Calculated properties

Within r²SCAN, the V-Ta-Mo compound V$_2$Ta$_2$Mo$_3$ in C2/m is found to have an average distance from the Ta site to its 8 nearest neighbors of 2.763 angstrom.